{"formula": "Cu3SeS2", "sg": "No. 36", "xc": "DFT-r2SCAN", "net magnetic moment [μB per atom]": 0.0}